{"formula": "an O vacancy near the interface of GeO2 on Ge(001)", "case": "0.4 Å into the amorphous GeO2 from interface 1, at a site bonded to 2 Ge", "xc": "HISS", "remark": "one site in one model; the same calculation in HSE06 missed its lab check", "effective correlation energy U (charge 0) [eV]": 1.60, "effective correlation energy U (charge -1) [eV]": -0.70}
{"formula": "near-interface P vacancy in a pseudomorphic In0.5Ga0.5P/GaAs(001) heterostructure", "case": "6.3 Å into the In0.5Ga0.5P from interface 1, at a site bonded to 2 Ga + 2 In", "xc": "HISS", "remark": "one site in one model; the same calculation in HSE06 missed its lab check", "effective correlation energy U (charge 0) [eV]": 0.12, "effective correlation energy U (charge -1) [eV]": 0.34}
{"formula": "interstitial C near the interface between nitrided SiO2 and the polar faces of 4H-SiC", "case": "0.6 Å into the amorphous SiO2 from interface 2, the C face, (000-1), of 4H-SiC against nitrided SiO2, bonded to 1 C + 3 Si at charge +2, bonded to 1 C + 2 Si at charge -4", "xc": "HSE06 hybrid DFT", "remark": "one site in one model; includes a wider rearrangement of the stack; its depth differs with its charge; this method missed its lab check", "effective correlation energy U (charge +1) [eV]": -0.35}
{"formula": "oxygen interstitial close to the amorphous HfO2/amorphous In3GaZn2O8 interface", "case": "0.3 Å into the amorphous In3GaZn2O8 from interface 2, bonded to 1 Hf + 1 In + 1 O at charge 0, bonded to 2 Hf + 1 In at charge -2", "xc": "TASK", "remark": "one site in one model; not converged with the cell's size; its depth differs with its charge; the same calculation in HSE06 missed its lab check", "effective correlation energy U (charge -1) [eV]": -1.34}